Simulation summary

Compound & Functional & Shortest interatomic distance across the interface [Å] & Interface dipole potential [eV] \\
\hline
Fm-3m HfN(100) on C2/m Lu2Si2O7(010) & r²SCAN+rVV10 & 2.22 & 1.09 \\